DFT results

Y8GeSe3S3 (R-3m, #166), neutral interstitial S, 30-atom cell
functional: r2SCAN meta-GGA
density of states within about 0.4 eV of the Fermi energy: 0.379 states/eV per atom

Nb2MnTi7Hf2N12 (Cm, #8), close pair
functional: DFT (PBEsol)
density of states within about 0.4 eV of the Fermi energy: 0.446 states/eV per atom
spin polarisation near the Fermi level: 7.81 %
total magnetization of the cell: 7.376 μB
largest atomic spin magnetic moment: 3.250 μB

CoCrTi2 (P4/mmm, #123)
functional: DFT (PBEsol)
density of states within about 0.4 eV of the Fermi energy: 0.967 states/eV per atom

Mn3Si (Fm-3m), Cu substituting for Si, 1 in 8
functional: r2SCAN+rVV10
remark: doubtful: the cells may be in different spin or electronic states, so their differences needn't come from the stated change
density of states within about 0.4 eV of the Fermi energy: 0.670 states/eV per atom
spin polarisation near the Fermi level: -22.89 %
total magnetization of the cell: 69.48 μB
largest atomic spin magnetic moment: 3.274 μB